Calculations on a neutral gold-on-germanium antisite in tetragonal CaAu2GaGe (No. 129) (pure-element reservoirs, 30-atom supercell) with rMS-RPBEl (remark: doubtful: it includes the strain energy of another functional's geometry) yield an energy of formation of 0.6 eV.
Calculations on a neutral tantalum vacancy (site 3 of 3) in monoclinic Ta6Nb5 (No. 12) (in the tantalum-rich limit, using a cell of 33 atoms) with DFT-r2SCAN yield an energy of formation of 3.1 eV.
With DFT-PBEsol, we obtain for a neutral Zn vacancy (site 5 of 6) in Mg3Zn8Ga (Cm) (36-atom cell, from the pure elements) an energy of formation of 0.2 eV.
Calculations on a neutral selenium-on-sulfur antisite in trigonal La3Se2S (No. 164) (pure-element reservoirs, 24-atom supercell) with vdW-DF3-opt2 (remark: doubtful: it includes the strain energy of another functional's geometry) yield an energy of formation of 0.6 eV.
With PET-OMAD-S (machine-learned potential), we obtain for a neutral rhodium vacancy (11-fold site) in hexagonal HfRh6SiP3 (No. 174) (pure-element reservoirs, 33-atom supercell) (remark: doubtful) an energy of formation of 1.5 eV.
With mBEEF, we obtain for a neutral aluminum vacancy (next to 4 P) in orthorhombic Al4NP3 (No. 38) (pure-element reservoirs, 32-atom supercell) (remark: doubtful: it includes the strain energy of another functional's geometry) an energy of formation of 4.8 eV.
With N12, we obtain for a neutral oxygen vacancy (next to 3 Sc and 1 Y) in monoclinic Y4Sc2O9 (No. 12) (pure-element reservoirs, 30-atom supercell) (remark: doubtful: it includes the strain energy of another functional's geometry) an energy of formation of 6.2 eV.
With r2SCAN+SOC, we obtain for a neutral sulfur vacancy in braggite (PdPt3S4) (pure-element reservoirs, 32-atom supercell) an energy of formation of 3.8 eV.
With DFT-PBEsol, we obtain for a neutral Hf interstitial in Hf4SiN2 (Cmcm) (42-atom cell, from the pure elements) an energy of formation of 7.5 eV.
With DFT-HSE06, we obtain for a neutral cadmium vacancy (site 3 of 5) in orthorhombic Cd5ZnSe5Te (No. 25) (pure-element reservoirs, 24-atom supercell) an energy of formation of 2.7 eV.
Calculations on neutral carbon in an interstitial position in hexagonal Mn7P4 (No. 187) (in the phosphorus-rich limit, using a cell of 33 atoms) with DFT-HSE06 (remark: doubtful: it includes the strain energy of another functional's geometry) yield an energy of formation of 3.5 eV.
With DFT-PBEsol, we obtain for a neutral platinum-on-indium antisite in tetragonal SrPt2ZnIn (No. 119) (pure-element reservoirs, 25-atom supercell) an energy of formation of 0.7 eV.